Calculated properties

gaseous Te(NHMe)(NEtMe), name: (ethylmethylamido)(methylamido)tellurium | B2GP-PLYP-D3(BJ)//ωB97X-D3(BJ) (remark: not checked against measurements; the ion is at best metastable) | adiabatic IP: 7.00 eV
otherwise H-terminated Si(110), reaction SiH3CH3(g) → SiH3* + CH3* (dissociative adsorption) at two top atoms that face each other across a trough (bare Si and bare Si), surface supercell of 1.25 nm² | rev-vdW-DF2//r²SCAN+rVV10 (remark: not checked against measurements) | reactant adsorption energy (negative if bound): -0.25 eV | ΔE_rxn from the separated reactants to the product: -2.21 eV
non-crystalline In–Ga–Zn oxide with [In]:[Ga]:[Zn] = 2:1:3, O atom (bonded to 3 Zn; to 4 Zn without the defect; 1.66 Å from the defect) at interstitial H (charge -1; as a hydroxyl; nearest metals Zn at 2.3 Å, Zn at 2.3 Å, Zn at 2.5 Å, Zn at 2.6 Å and Zn at 2.8 Å) | LAK on r²SCAN geometries (remark: such values missed their lab check; a learned potential made the glass; metals trap two of the electrons, and in HSE06 such forms are almost never as stable as charge +1; includes a lasting rearrangement of the glass) | C_Q (e²qQ/h) of ¹⁷O: 3.45 MHz
Si• with Ge, O and Si back bonds near the interface of HfO2/SiO2 on Si0.5Ge0.5(001) coherently strained to Si, 0.7 Å into the Si0.5Ge0.5 from interface 1, the upper (001) face of Si0.5Ge0.5 against SiO2, total charge 0, reaction: among the atoms of Si• + H2S, a step that breaks Ge-Si, Hf-S and S-H and forms Si-H and Si-S | HSE06 (remark: one path at one site in one model; not checked against measurements) | reaction energy: 0.11 eV
reaction H2* → 2 H* on Ni-terminated δ-Ni2Si(100) (axes b < a < c) precovered with 11.5 H per nm², A = 1.05 nm² | rev-vdW-DF2 (remark: not checked against measurements) | ΔE of reaction with adsorbates at infinite separation: 0.44 eV
a free-standing (-111) film of 6 cation layers cut from monoclinic (P21/c) HfO2, with 2 H2O taken up on each face, doped with 1 Al for Hf and 1 interstitial H per 44 Å² cell, dopants in the outermost cation layer | LDA on r²SCAN+rVV10 geometries (remark: the same calculation in r2SCAN+rVV10 missed its lab check) | E_seg (referenced to the film center, negative if favorable): -0.666 eV per Al
CH3CH2CH2CH3* → CH3CH2CH2CH2* + H* on Al/Cu-terminated θ-CuAl2(101) | r²SCAN+rVV10//rev-vdW-DF2 (remark: not checked against measurements) | ΔE of reaction with adsorbates at infinite separation: -0.05 eV
am-Ga2O3, O atom (bonded to 3 Ga at 1.85 to 2.01 Å), quenched sample no. 8, free of defects | HSE06 on r²SCAN geometries (remark: such values missed their lab check; a learned potential made the glass) | C_Q (e²qQ/h) of ¹⁷O: 5.89 MHz
reaction Zr(N(CH3)2)3(Cp)* → Zr(cyclo[CCHCHCHCH])(N(CH3)2)3* + H* on Si-terminated ZrSi2(021) (axes c < a < b) | optB88-vdW//rev-vdW-DF2 (remark: the same calculation in rev-vdW-DF2 missed its lab check) | Ea from the adsorbed reactant: 0.64 eV | transition-state energy relative to the gas-phase reactant: -0.85 eV
dissociation of adsorbed CH3CCHCCH3 into CH3CCHCCH2* and H* on Al-terminated NiAl(100) | harmonic transition-state theory on optB88-vdW//rev-vdW-DF2 (remark: the same calculation in rev-vdW-DF2 missed its lab check on barriers) | log10 of the forward rate coefficient in s⁻¹ at 200 °C: 1.4 | log10 of the forward rate coefficient in s⁻¹ at 300 °C: 3.4 | log10 of the forward rate coefficient in s⁻¹ at 400 °C: 4.8 | log₁₀(k_−1/s⁻¹), reverse step, per site with θ = 1 for each reacting adsorbate, T = 300 °C: 3.5
non-crystalline In–Ga–Zn oxide with [In]:[Ga]:[Zn] = 3:2:1, 16 O atoms (those within 4 Å of the defect) at an O vacancy holding one H (charge -1; as H on metal; the missing O was bonded to 2 In and 1 Ga; nearest metals Ga at 1.7 Å, In at 1.8 Å, In at 2.2 Å, Ga at 3.1 Å and Ga at 3.4 Å) | r2SCAN (remark: not checked against measurements; a learned potential made the glass; it may ionize in a larger cell; metals trap two of the electrons, and in HSE06 such forms are almost never as stable as charge +1; without the cell's charged background, about 0.2 eV higher per unit of positive charge) | average initial-state O 1s core-level binding energy shift relative to the same atoms in the defect-free structure: -0.13 eV
(0001) surface of GaN with an F : top-Ga ratio of 3 : 4, loaded with 3.8 HF/nm², cell area 1.05 nm² | r²SCAN+rVV10 (remark: a rebuilt layer, which a real surface needn't reach; from a provisional projection; the polar slab has an unscreened field) | mean back-bond ICOHP before the modification step for surface gallium that takes up 1 added F (only bonds to fluorine and nitrogen that remain intact): -5.26 eV | average ICOHP of intact back bonds to F and N after modification, for surface Ga bonded to 1 added F: -5.06 eV